Simulation summary

formula & space group & theory & ΔH$_f$ [eV/atom] \\
\hline
Cu4Mn2SiGeS8 & Pm & MACE-MPA-0 (machine-learned potential) & -0.48 \\